Simulation summary

α-cristobalite SiO2(101) with a single-silanol density of 4.9 nm⁻², band of the umbrella of CH3 bonded to Si (3 modes per cell) at the reacting site before the step O-SiMe3* + AlMe2(OiPr) → O-AlMe(OiPr)* + SiMe4 (earlier: SiMe3(NMe2) binds at O-H and loses NMe2 as HNMe2), 1.6 nm² cell | DFT-PBEsol (remark: not checked against measurements; rough, from few k-points) | sum of the two in-plane components of the infrared intensity per cell 100 km/mol